Simulation summary

Compound & Method & Remark & Bond cleavage energy at 0 K [eV] \\
\hline
the gas-phase dissociation PH2(SiMe3) → PH(SiMe3) + H & CCSD(T)//ωB97X-D3(BJ) & not checked against measurements & 3.47 \\